Calculated properties

tetragonal P42/nmc phase of ZrO2 with Gd (12.5% of cation sites) and Si (6.25% of cation sites), charge-balanced by vacancies on 3.12% of the O sublattice, zero stress, one Zr26Gd4Si2O62 special quasirandom structure (SQS) by DFT-PBEsol (remark: the same calculation in r2SCAN+rVV10 missed its lab check; the polar phase is strongly distorted; the tetragonal cell is distorted, and is tetragonal only on average) => energy above the polar orthorhombic phase (Pca2_1) -60.9 meV per formula unit
N(CH3)2 adlayer on Si-terminated TaSi2(10-12), slab area 1.53 × 10⁻¹⁴ cm² per cell by RPBE//rev-vdW-DF2 (remark: not checked against measurements; the surface itself rearranges; a forced packing, past saturation; may be far too high, as forms that rebuild the surface were set aside) => ΔEf per adsorbate at θ = 7.9 nm⁻² (ref. CH4(g), NH3(g), H2(g)) 4.16 eV
surface reaction between MoOF4* and AlH2* giving MoOF3* and AlH2F* on molybdenum (110) by optB88-vdW//rev-vdW-DF2 (remark: the same calculation in rev-vdW-DF2 missed its lab check) => ETS − EIS, with the reactants adsorbed separately as the initial state 0.27 eV
low-density a-InGaZnO4 model with ρ = 5.53 g·cm⁻³, Zn atom (bonded to 4 O; 3.55 Å from the defect) at an O vacancy (charge +2; the missing O was bonded to 1 In and 2 Ga; nearest metals In at 2.3 Å, Ga at 2.5 Å, Zn at 2.9 Å, Ga at 3.1 Å and Ga at 3.5 Å) by LAK on r²SCAN geometries (remark: such values missed their lab check; a learned potential made the glass) => C_Q(⁶⁷Zn) -12.2 MHz